DFT results

the reactant complex of the gas-phase protolysis TaH2Cp2I + HI → TaHCp2I2 + H2, singlet | ωB97X-D3(BJ) | H–H distance (bond formed in the reaction): 2.50 Å | bond order (Mayer) of the H-H bond created by the reaction: 0.00
transition state of the gas-phase protolysis WH2Cp2 + HBr → WHCp2Br + H2, on the S = 0 spin surface | ωB97X-D3(BJ) | interatomic distance of the nascent H-H bond: 0.78 Å | Mayer bond order for the newly forming hydrogen–hydrogen bond: 0.79